Computed values

With r2SCAN meta-GGA, we obtain for Pb4Al6O12Te (space group I-43m, No. 217) (remark: doubtful) a hole eff. mass (directional harmonic avg.) of 2.006 m_e.
Calculations on Ta2TiMoSi4 (space group Pmm2) (+1% uniaxial strain along [010], other dimensions held) with HSE06 hybrid DFT yield a computed energy gap of 0.0 eV.
With r2SCAN meta-GGA, we obtain for the sodium lithium iodide Na4LiI5 (space group R-3m, No. 166) a conduction-band effective mass of 0.29 m_e.
With RPA@PBEsol, we obtain for the Sr-Ru-Cu-Zn compound SrRuCuZn (space group R3m, No. 160) (remark: doubtful: it includes the strain energy of another functional's geometry) a formation enthalpy of 0.1 eV/atom.
Calculations on GeSnO2Br2 (space group P4mm, No. 99) with r2SCAN+rVV10 yield a mean atomic volume of 18 Å³/atom.
Calculations on the cadmium bismuth sulfide CdBi2S4 (space group C2/m, No. 12) with optB88-vdW yield a conduction-band effective mass of 0.28 m_e.
Calculations on the Fe-Co-Ni compound Fe5CoNi2 (space group I4/mmm, No. 139) (biaxially strained by -2% in the (001) plane) with DFT (PBEsol) yield a mean atomic volume of 11 Å³/atom.
Calculations on the titanium niobium silicide Ti2Nb2Si3 (space group R-3m, No. 166) with OFR2 yield a formation enthalpy of -0.3 eV/atom.